First-principles data

| formula | system | method | remark | result |
|---|---|---|---|---|
| Cu(100) (clean surface) | ordered monolayer of the carboxylic acid C7H6O2 (R-COOH → RCOO* + ½ H2, R = phenyl), 3.94 molecules per nm², 2 per cell | rev-vdW-DF2 | this kind of calculation missed its lab check; such changes were mostly too negative | overlayer-induced change in work function ΔW -1.10 eV |
| bare (001) surface of the monoclinic polymorph of HfO2 | ordered monolayer of the thiol C12H23F3S (R-SH → RS* + H*, R = 12,12,12-trifluorododecyl, H* on a surface anion), 2.53 molecules per nm², 2 per cell | BEEF-vdW on rev-vdW-DF2 geometries | this kind of calculation missed its lab check; such changes were mostly too negative; includes a rearrangement of the surface | coating-induced vacuum level shift without band bending -0.21 eV |
| W(110) (clean surface) | ordered monolayer of the phosphonic acid C11H25O3P (R-PO(OH)2 → RPO3H* + ½ H2, R = undecyl), 4.04 molecules per nm², 2 per cell | rev-vdW-DF2 | this kind of calculation missed its lab check; such changes were mostly too negative | overlayer-induced change in work function ΔW -2.80 eV |
| bare (101) surface of anatase TiO2 | ordered monolayer of the carboxylic acid C11H5F17O2 (R-COOH → RCOO* + H*, R = 1H,1H,2H,2H-perfluorodecyl, H* on a surface anion), 3.45 molecules per nm², 2 per cell | optB88-vdW on rev-vdW-DF2 geometries | this kind of calculation missed its lab check; such changes were mostly too negative | coating-induced vacuum level shift without band bending 0.55 eV |